{"compound": "magnesium molybdenum nitride MgMoN₂", "space_group": "P6₃/mmc", "system": "+2% uniaxial strain along [0001]", "method": "r2SCAN+SOC", "E_strain [meV/atom]": 6.262, "uniaxial normal stress (compression negative) [GPa]": 10.32}
{"compound": "La2Pd2GeAs", "space_group": "P-6m2", "method": "r2SCAN meta-GGA", "electronic density of states near the Fermi level (within about 0.2 eV) [states/eV per atom]": 0.523}
{"compound": "Ba1 O7 Te2 Zn1", "space_group": "Ama2", "method": "r2SCAN meta-GGA", "lowest optical-branch frequency at the BZ center (negative for an imaginary mode) [1/cm]": 60.20, "mean clamped-ion dielectric constant": 3.976, "orientationally averaged refractive index in the long-wavelength limit": 1.994}
{"compound": "S1 Te1 Ti1", "space_group": "P6₃mc", "method": "r2SCAN+rVV10", "electronic density of states near the Fermi level (within about 0.2 eV) [states/eV per atom]": 0.422, "G_Hill [GPa]": 20.46, "Hill Young's modulus EH [GPa]": 50.83, "elastic constant C11 [GPa]": 100.4, "elastic constant C12 [GPa]": 26.30, "elastic constant C13 [GPa]": 9.91}
{"compound": "intermetallic Mg₂AuAg", "space_group": "Fm-3m", "method": "MACE-MPA-0 (machine-learned potential)", "E_f [eV/atom]": -0.44}
{"compound": "Pt4Pd4ZnAg", "space_group": "C2/m", "method": "vdW-DF2", "remark": "doubtful: it includes the strain energy of another functional's geometry", "E_f [eV/atom]": -0.01}
{"compound": "CsCaP", "space_group": "P4/nmm", "system": "+0.5% biaxial strain in the (001) plane", "method": "r2SCAN+D4", "remark": "without LO-TO splitting", "highest-frequency Γ mode without LO–TO splitting [1/cm]": 244}
{"compound": "S5 Se1 V3", "space_group": "P3m1", "system": "on the lattice of Mo3S5Se", "method": "PBEsol+DMFT", "computed energy gap [eV]": 0.00}
{"compound": "Cs2SnCl2I2", "space_group": "I4/mmm", "system": "-0.8% biaxial strain in the (100) plane", "method": "PET-OMAD-S+D3(BJ) (machine-learned potential)", "E_strain [meV/atom]": 0.689, "direction-averaged in-plane stress σip (positive for tension) [GPa]": -0.366}
{"compound": "intermetallic ZrTa₂W₃", "space_group": "P4/mmm", "method": "DFT (PBEsol)", "elastic constant C33 [GPa]": 313.0, "elastic constant C44 [GPa]": 59.75, "Drude ħω_p (rms average over x, y and z) [eV]": 7.027, "Drude plasma frequency for light polarized in the basal plane [eV]": 7.718, "unscreened plasma frequency along c [eV]": 5.383, "⟨ρλ⟩ (orientational average) [10⁻¹⁶ Ω m²]": 6.161}
{"compound": "As1 Ni4 P1 Si2 Y2", "space_group": "Amm2", "method": "DFT (PBEsol)", "E_f [eV/atom]": -0.99}
{"compound": "intermetallic YInGa", "space_group": "P3m1", "system": "on the lattice of LaInGa", "method": "DFT (PBEsol)", "electronic density of states near the Fermi level (within about 0.2 eV) [states/eV per atom]": 0.431, "avg. Fermi velocity vF [10⁵ m/s]": 5.711}
{"compound": "intermetallic MgAgZn₄Al₆", "space_group": "C2/m", "method": "r2SCAN meta-GGA", "average distance from Mg to its 12 nearest neighbors [Å]": 2.844, "average distance from Ag to its 12 nearest neighbors [Å]": 2.848}
{"compound": "RhNiZn2", "space_group": "P4/mmm", "method": "HSE06 hybrid DFT", "lowest optical-branch frequency at the BZ center (negative for an imaginary mode) [1/cm]": 94.82}
{"compound": "mercury zinc sulfide HgZn₅S₆", "space_group": "P3m1", "method": "Stillinger-Weber (force field)", "elastic constant C44 [GPa]": 20.98, "ν_VRH": 0.367, "longitudinal sound speed in the polycrystalline material [km/s]": 4.744, "transverse sound velocity vt of the polycrystalline aggregate [km/s]": 2.176, "elastic-constant Debye temperature TD [K]": 266.2}
{"compound": "TiZr2N", "space_group": "Immm", "system": "on the lattice of HfZr2N", "method": "r2SCAN meta-GGA", "electronic density of states near the Fermi level (within about 0.2 eV) [states/eV per atom]": 0.577, "avg. Fermi velocity vF [10⁵ m/s]": 3.314}
{"compound": "intermetallic ZrPtZn", "space_group": "P-62m", "method": "SevenNet-0 (machine-learned potential)", "remark": "without LO-TO splitting", "highest-frequency Γ mode without LO–TO splitting [1/cm]": 173}
{"compound": "NbNiCuIn", "space_group": "F-43m", "method": "PET-OMat-S (machine-learned potential)", "remark": "without LO-TO splitting", "highest-frequency Γ mode without LO–TO splitting [1/cm]": 181}
{"compound": "Nb4ZnSnC2", "space_group": "P-6m2", "method": "DFT (PBEsol)", "volume [Å^3/atom]": 14.9}
{"compound": "Ag2CO3", "space_group": "P21/m", "system": "+0.75% shear strain between [001] and [010]", "method": "vdW-DF", "computed energy gap [eV]": 0.59, "measured": "unstrained Ag2CO3 (monoclinic, P21/m): band gap 2.5 eV"}
{"compound": "intermetallic Hf₂NiSn₃", "space_group": "R-3m", "method": "DFT (PBEsol)", "lowest optical-branch frequency at the BZ center (negative for an imaginary mode) [1/cm]": -54.18}
{"compound": "Pd2PtSn", "space_group": "P4/mmm", "method": "HSE06 hybrid DFT", "bulk modulus [GPa]": 183}
{"compound": "Pt7Ag", "space_group": "Fm-3m", "system": "on the lattice of Pt7Ni", "method": "r2SCAN meta-GGA", "remark": "doubtful", "electronic density of states near the Fermi level (within about 0.2 eV) [states/eV per atom]": 1.223}
{"compound": "Mg1 S3 Te3 Zn5", "space_group": "P3m1", "method": "vdW-DF3-opt1", "volume [Å^3/atom]": 24.2}
{"compound": "Mg2ZnCd2S2Te3", "space_group": "Cm", "method": "r2SCAN meta-GGA", "E_f [eV/atom]": -0.87}
{"compound": "intermetallic VPt", "space_group": "P4/mmm", "method": "r2SCAN meta-GGA", "E_f [eV/atom]": -0.61}
{"compound": "N1 Nb1 O2 Sr1", "space_group": "I4cm", "method": "r2SCAN meta-GGA", "remark": "without LO-TO splitting", "highest-frequency Γ mode without LO–TO splitting [1/cm]": 928}
{"compound": "rock-salt TiN", "space_group": "Fm-3m", "system": "+0.5% biaxial strain in the (001) plane", "method": "DFT (PBEsol)", "electron-phonon resistivity at 300 K [μΩ·cm]": 14.8, "measured": "unstrained TiN (rock-salt, Fm-3m): resistivity 25 μΩ cm"}
{"compound": "NbTe2", "space_group": "R3m", "method": "optB88-vdW", "lowest optical-branch frequency at the BZ center (negative for an imaginary mode) [1/cm]": 93.25}
{"compound": "Cs4Ca2Te3S", "space_group": "Cm", "method": "r2SCAN meta-GGA", "E_f [eV/atom]": -1.54}
{"compound": "1T-VS₂", "system": "+2.4% uniaxial strain along [11-20]", "method": "r2SCAN meta-GGA", "electronic density of states near the Fermi level (within about 0.2 eV) [states/eV per atom]": 0.348, "avg. Fermi velocity vF [10⁵ m/s]": 1.461, "spin polarization P close to the Fermi level [%]": 86.96, "largest local magnetic moment (spin contribution) [μ_B]": 1.126}
{"compound": "Al3 Bi2 Ga3 P4", "space_group": "Pmm2", "method": "PET-MAD-S 1.6 (machine-learned potential)", "E_f [eV/atom]": -0.35}